Compound & Case & Theory & Remark & Electron affinity of the P+ face measured from the bulk E$_{C}$ [eV] & Electron affinity from the bulk CBM at the negative polar surface [eV] \\
\hline
freestanding HfO$_{2}$ membrane with (011) faces and 8 cation layers, derived from the polar oIII polymorph (Pca2_1) & polar axis c, with 1 HCl taken up on each face per 37 Å² cell & r2SCAN+rVV10 & not checked against measurements; it may have no barrier to the lower form; sensitive to the arrangement of H; only metastable; the k-mesh can miss a band edge & 2.20 & 4.52 \\